r2SCAN run on β-MoB, (111) facet finished: work function = 4.74 eV
PBEsol run on hexagonal La2In (space group P6_3/mmc), (10-12) facet finished: work function = 3.26 eV
r2SCAN run on hcp Zr, (11-23) facet finished: work function = 3.29 eV; vs lab value: Zr (P63/mmc): work function = 4.2 eV
r2SCAN run on monoclinic Y2Mo3Ge4 (space group P2_1/c), (100) facet finished: work function = 4.11 eV
r2SCAN+rVV10 run on tetragonal MgAl (space group P4/mmm), (100) facet finished: work function = 3.97 eV
r2SCAN run on monoclinic LaAu3Si2 (space group C2/m), (311) facet finished: work function = 4.30 eV
r2SCAN+D4 run on rhombohedral Sc2SbI2 (space group R-3m), (0001) facet finished: work function = 3.78 eV
r2SCAN run on rhombohedral Hf4CN3 (space group R-3m), (01-18) facet finished: work function = 2.33 eV
r2SCAN run on tetragonal Fe2Co4GaSi (space group P4/mmm), (112) facet finished: work function = 4.73 eV
r2SCAN run on monoclinic LaN2 (space group C2/c), (111) facet finished: work function = 2.56 eV
r2SCAN run on orthorhombic Ti3Co5 (space group Cmmm), (110) facet finished: work function = 4.21 eV
r2SCAN run on epsilon carbide (Fe3C), (11-21) facet finished: work function = 4.83 eV